Simulation summary

1. B32 LiZn: DFT (PBEsol) lattice parameter a 6.059 Å, density 4.319 g/cm³, mean nearest-neighbor separation 2.624 Å; vs observed: a = 6.222 Å (NaTl type (B32))